crystal & symmetry & system & functional & remark & result \\
\hline
Ta(CH3)Cl* on the N-terminated ε-TaN(10-11) surface & - & - & rev-vdW-DF2 & - & net Bader charge of the adsorbate 0.52 e; ΔΦ upon adsorption (1 adsorbate per 1.12 nm²) 0.25 eV; highest-frequency harmonic mode of the adsorbate 2976 cm⁻¹ \\
a-InGaZnO (In:Ga:Zn = 1:1:4) & - & Zn atom (bonded to 4 O and 1 H; to 4 O without the defect; 1.79 Å from the defect) at an O vacancy holding two H (charge +2; as one H on metal and a hydroxyl; the missing O was bonded to 4 Zn; nearest metals Zn at 2.0 Å, Zn at 2.3 Å, Zn at 2.3 Å, Zn at 2.3 Å and Zn at 3.5 Å) & LAK on r2SCAN geometries & such values missed their lab check; a learned potential made the glass & QCC C_Q for Zn-67 14.5 MHz \\
(0001) surface of β-Si3N4 bearing 6.0 NH2 and 6.0 NH per square nanometer & - & band of the symmetric Si-Cl stretch of Cl bonded to Si (mixed with the skeletal bend at Si bonded to C, two Cl and N; one mode per cell) at the reacting site after the step N-H* + Si(nPr)Cl3 → N-Si(nPr)Cl2* + HCl, 1.5 nm² supercell & r2SCAN+rVV10 & the product may have lower forms; less sure, as it couples to atoms that were held & portion of the band attributable to the stated motion 43 % \\
a-InGaZnO4 (low density, 5.53 g/cc) & - & O atom (bonded to 3 In and 1 Zn; 3.86 Å from the defect) at interstitial H (charge +1; as a hydroxyl; nearest metals Zn at 2.4 Å, Ga at 2.5 Å, Ga at 2.5 Å, In at 2.6 Å and In at 3.0 Å) & LAK on r2SCAN geometries & such values missed their lab check; a learned potential made the glass & ¹⁷O quadrupolar coupling constant C_Q -2.44 MHz \\
methyl-functionalized amorphous SiO2 (model of SiOCH) with 2.8 Si-CH3/nm² and 1.4 OH/nm² & - & H2 adsorbed on a full inhibitor layer of (dimethylamino)trimethylsilane (bound by SiMe3(NMe2) + H* → SiC3H9* + C2H7N; 0.7 per nm²), lateral cell area 1.45 nm², under 10 Pa of gas & transition-state theory on optB88-vdW//r2SCAN+rVV10 & r2SCAN+rVV10 missed its lab check on layers' densities and losses; one patch of a glass that a learned potential made; the slab may have a lower form & log10 θeq of the intact molecule at 250 °C, neglecting reactions -6.4 \\
α-AlF3(01-12) with one added AlF3 unit & - & reaction Al* + 3 F* + 3 HBr(g) → AlBr3(g) + 3 HF(g) at the added Al atom (originally bonded to 5 F), 1.92 nm² cell & rev-vdW-DF2//r2SCAN+rVV10 & r2SCAN+rVV10 missed its lab check on which materials etch & net reaction energy per atom removed 3.58 eV \\
Si(100)-(2×1), with one F on each dimer atom & - & etch step (*Si)2(*SiF)GeF → the surface without it + GeF2(g) (GeF2 leaving, with its neighbour's F; Ge in place of the reacting Si atom), 1.18 nm² cell & r2SCAN+rVV10 & for the first to leave a perfect terrace & ΔZPE for the step to the separated products -0.13 eV \\
monoclinic hafnium dioxide & P2_1/c & Sn on the Hf site next to interstitial H, charge -1, C1 symmetry, local vibrational mode: the 3rd highest of 3 & HSE06 at r2SCAN's lattice & - & harmonic frequency ω 969 cm⁻¹ \\
C49 titanium disilicide & Cmcm & (010) single crystal, transport along [100], fully diffuse surface scattering (p = 0) & r2SCAN + a Boltzmann size-effect model & not checked against measurements; its bulk resistivity comes from a calculation that missed its lab check & thin-film resistivity at 295 K and 5 nm thickness 22.3 μΩ·cm; thin-film resistivity at 295 K and 10 nm thickness 18.4 μΩ·cm; thin-film resistivity at 295 K and 20 nm thickness 16.1 μΩ·cm \\
Si0.5Ge0.5(100)-(2×1), with one H on each dimer atom, after replacing 1.6 H per nm² by F & - & 1.23 nm² cell & HSE06//r2SCAN+rVV10 & one random arrangement of the alloy; r2SCAN+rVV10 missed its lab check on level shifts & vacuum level shift relative to the unmodified surface, referenced to the electrostatic potential deep in the slab 0.38 eV \\
Hf2 Zn1 & I4/mmm & - & rev-vdW-DF2 & - & cell volume per atom 19.5 Å^3/atom \\
gallium zinc oxide (amorphous, 2 Ga per 1 Zn) & - & O atom (bonded to 3 Ga; 2.53 Å from the defect) at interstitial H (charge -1; as H on metal; nearest metals Ga at 1.7 Å, Ga at 1.8 Å, Ga at 3.2 Å, Ga at 3.3 Å and Ga at 3.6 Å) & DFT (r2SCAN) & not checked against measurements; a learned potential made the glass; usually not the lowest form at this charge; includes a lasting rearrangement of the glass; without the cell's charged background, about 0.2 eV higher per unit of positive charge; with the core hole its sign may differ & ΔEB(O 1s, initial state) with respect to the pristine-film O average 0.28 eV; O 1s binding energy shift in the initial-state approximation, relative to the same atom without the defect -0.35 eV \\